With hybrid DFT (HSE06), we obtain for W_Y in monoclinic Y2Si2O7 (P2_1/m) (1 out of 8) a calculated widest gap in the density of states around E_F of 3.373 eV, a calculated E_gap (HOMO-LUMO) of 3.373 eV and a net spin magnetization integrated over the cell of 3 Bohr magnetons.

Calculations on the (001) tetragonal Ta2W surface (I4/mmm) (film 14.6 angstroms in thickness) with mBEEF yield a work function Φ of 4.0 eV.

With HISS, we obtain for the (100) monoclinic Sr2PtZn surface (P2_1/m) (film 11.5 angstroms in thickness) (remark: doubtful) a density of states within about 0.2 eV of the Fermi energy of 0.372 states/eV per atom.

With DFT (r2SCAN), we obtain for monoclinic ZrAu6Ag (C2/m) a density of states within about 0.4 eV of the Fermi energy of 0.375 states/eV per atom.

With SevenNet-l3i5 (machine-learned potential), we obtain for cubic LiMn3Pt4Sn4 (P-43m) a formation energy per atom of -0.4 eV/atom.

With DFT (r2SCAN), we obtain for Ta_V (site 2 of 2) in orthorhombic NbV4B6 (Cmmm) (1 out of 16) a density of states within about 0.4 eV of the Fermi energy of 0.335 states/eV per atom.

Calculations on the (0001) rhombohedral Fe2CoNi2 surface (R-3m) (film 10.1 angstroms in thickness) with DFT (r2SCAN) yield a density of states within about 0.2 eV of the Fermi energy of 0.838 states/eV per atom, a spin polarization P close to the Fermi level of -65.99 % and a highest spin magnetic moment among all atomic sites of 2.894 Bohr magnetons.

With optB88-vdW, we obtain for the (001) surface of MoRu6 (C2/m) (11.9 Å film) a density of states within about 0.2 eV of the Fermi energy of 1.175 states/eV per atom.

With DFT (r2SCAN), we obtain for monoclinic NbCrS5 (P2_1/m) a density of states within about 0.4 eV of the Fermi energy of 0.260 states/eV per atom, a spin polarization P close to the Fermi level of 54.13 % and a highest spin magnetic moment among all atomic sites of 2.699 Bohr magnetons.

Calculations on Cl_Te (site 3 of 3) in rhombohedral MgTe (R3m) (1 out of 12) with DFT (r2SCAN) (remark: doubtful: the moment doesn't fit the electron count, so bands are partly filled on this k-mesh) yield a net spin magnetization integrated over the cell of 0.556 Bohr magnetons and a highest spin magnetic moment among all atomic sites of 0.046 Bohr magnetons.

With HSE12, we obtain for the (10-10) surface of TaWGe (P-62m) (18.3 Å film) (remark: doubtful: it includes the strain energy of another functional's geometry) a specific surface energy of 2.7 J/m2.

Calculations on orthorhombic Sc5HfZn6 (Cmmm) with DFT (PBEsol) yield a mean atomic volume of 18 Å^3/atom.

With LDA+U, we obtain for a 2D form of monoclinic NiBi2F8 (C2/m) (1-layer slab) (remark: not the ground state) a highest spin magnetic moment among all atomic sites of 1.794 Bohr magnetons.

With HISS, we obtain for a sheet of CeH2P2O6 (P-3m1) (3 layers) an E_vac − E_CBM of 4.4 eV.

Calculations on monoclinic Ca2V2O7 (C2/m) with DFT (LDA) yield a mean atomic volume of 14 Å^3/atom.

With DFT (PBEsol), we obtain for Mg2NbIr (F-43m) (remark: doubtful) a hole eff. mass (directional harmonic avg.) of 0.242 m_0.

Calculations on Cs_Ba in monoclinic BaW2O6 (C2/m) (1 out of 4) with rev-vdW-DF2 (remark: doubtful: it includes the strain energy of another functional's geometry) yield a substitutional energy of 4.3 eV.

With hybrid DFT (HSE06), we obtain for the (100) surface of Pt4CuGa (C2/m) (5.5 Å film) a calculated electronic band gap of 0.0 eV.

Calculations on the (100) tetragonal ScPtAg surface (P4/nmm) (film 8.7 angstroms in thickness) with PET-MAD-S 1.6 (machine-learned potential) yield a specific surface energy of 1.7 J/m2.

Calculations on the (100) orthorhombic LaPdGa2Si surface (Imm2) (film 12.5 angstroms in thickness) with DFT (PBEsol) yield a work function Φ of 4.0 eV.

Calculations on tetragonal Zr2SiGeO8 (I-4m2) with DFT (r2SCAN) yield a hole eff. mass (directional harmonic avg.) of 2.672 m_0, a G_H of 98.01 GPa, an E_VRH of 255.9 GPa, a single-crystal elastic constant C11 of 393.3 GPa, a single-crystal elastic constant C12 of 76.84 GPa and a single-crystal elastic constant C13 of 149.6 GPa.

Calculations on the (010) monoclinic TaMoN surface (Cm) (film 4.4 angstroms in thickness) with hybrid DFT (HSE06) yield a density of states within about 0.2 eV of the Fermi energy of 0.282 states/eV per atom.

Calculations on N_O (site 2 of 3) in double perovskite LiLa2MoO6 (1 out of 24) with DFT (PBEsol) yield a calculated widest gap in the density of states around E_F of 2.027 eV and a calculated E_gap (HOMO-LUMO) of 0.000 eV.

Calculations on monoclinic InAu5Sb2 (P2_1/m) with DFT (r2SCAN) yield a formation energy per atom of 0.0 eV/atom.